DFT results

formula & space group & theory & r2SCAN+U energy of the lowest unoccupied 4f state [eV] & top of the occupied 4f states (r2SCAN+U) [eV] \\
\hline
SrEu(CO3)2 & R-3, no. 148 & r2SCAN+U, with Eu²⁺ and U = 5 eV & 12.8 & 2.2 \\